| Crystal | Symmetry | Functional | Result |
|---|---|---|---|
| Mg2PdO4 | Cmmm | HSE06 | theoretical band gap Eg 3.51 eV |
| HgZnSeTe | Pmn21 | r²SCAN | V/N 28.6 Å³/atom |